YSc2InN4 [I4/mmm] by PBEsol on HSE06 bands+SOC (remark: doubtful) => electron mobility at 300 K (along c) 51.60 cm²/(V s)